Crystal	Space group	Theory	Result
KCoMnCl6	No. 1	r²SCAN+U+rVV10	hole mass 15° off [110] 2.5 m0; hole effective mass at 15° from the c* axis 20 m0
Fe3(PO4)2(OH)3	Pbcn	r²SCAN+U	c-axis hole effective mass 5.3 m0; mh* along a 30 m0; hole effective mass along b 35 m0
Mg2GeI6	No. 162	r²SCAN+rVV10	ab-plane hole mass 1.7 m0; c-axis hole effective mass 0.95 m0
Cs2Hg2GeBr4	No. 139	r²SCAN+rVV10	ab-plane hole mass 0.44 m0; c-axis hole effective mass 0.12 m0
RbCdScCl6	No. 163	r²SCAN+rVV10	ab-plane hole mass 7.6 m0
RbLuZnS3	Cmcm	r²SCAN+rVV10	mh* along a 0.32 m0; c-axis hole effective mass 2.3 m0; hole effective mass along b 4.9 m0
La3Cr2CmV2O12	No. 25	r²SCAN+U	mh* along a 4.7 m0; hole effective mass along b 5.7 m0; c-axis hole effective mass 18 m0
Rb2AgBr3Cl	No. 38	r²SCAN+rVV10	hole effective mass along b 1.3 m0; c-axis hole effective mass 2.4 m0
RaMg2(AsO4)2	No. 148	r2SCAN meta-GGA	ab-plane hole mass 3.1 m0; c-axis hole effective mass 3.0 m0
C14H10Cl2N2O	No. 2	r²SCAN+rVV10	hole mass 21° off [101] 6.5 m0; hole eff. mass (21° from a) 11 m0; effective hole mass at 14 degrees from the direction perpendicular to the a–c plane 31 m0
C20H10ClFN2O	No. 2	r²SCAN+rVV10	hole eff. mass (11° from a) 4.1 m0; effective hole mass at 11 degrees from the direction perpendicular to the a–c plane 13 m0
(H3O)BePO4	No. 33	r2SCAN meta-GGA	mh* along a 2.1 m0; hole effective mass along b 6.6 m0; c-axis hole effective mass 10 m0
FrTa(PO4)2	No. 12	r2SCAN meta-GGA	hole effective mass along b 2.3 m0; hole effective mass at 5° from the c* axis 8.3 m0; hole eff. mass (5° from a) 17 m0
Na2CuNiF6	No. 14	r²SCAN+U	mh* (⊥ ab plane) 14 m0; hole effective mass along b 21 m0; mh* along a 30 m0
C17H16BrNO	P21	r²SCAN+rVV10	hole effective mass along b 3.2 m0; hole eff. mass (2° from a) 18 m0
TlSrVO4	P212121	r2SCAN meta-GGA	c-axis hole effective mass 1.0 m0; mh* along a 1.9 m0; hole effective mass along b 6.4 m0